DFT results

| Formula | Symmetry | Case | Functional | Remark | Result |
|---|---|---|---|---|---|
| β-Si3N4 | P63/m | B on Si's site next to interstitial H, net spin 0 μB at charge 0 and 1 μB at charge -1, in a metastable form at charge -1 | r2SCAN meta-GGA | it has rearranged away from the named sites; one charge is never the lowest (negative U); from an extrapolated curve; such values missed their lab check | reorganisation energy λ for q = -1, starting at the q = 0 equilibrium geometry 1.12 eV |
| PdBe5 | F-43m | relaxed using the r2SCAN functional | PBEsol + Boltzmann transport with a constant mean free path | the same calculation in r2SCAN missed its lab check | low-field Hall coefficient R0 at T = 295 K 8.44 ×10⁻¹⁰ m³/C |